Within DFT (r2SCAN), MgGa2GeP4 [I-42m, #121] (remark: with a line 87% as strong at 342 cm⁻¹) is found to have a phonon frequency with the largest IR intensity of 384 cm^-1.
Within DFT (r2SCAN), 3R-silver chromium dioxide is found to have a phonon frequency with the largest IR intensity of 484 cm^-1, an IR intensity of the strongest mode of 1666 km/mol per formula unit, a volume-normalised total infrared band strength of 46.96 km/mol per Å³, a fraction of the total IR intensity in the strongest line of 75 % and a highest Γ-point phonon frequency without LO–TO splitting of 632 cm^-1.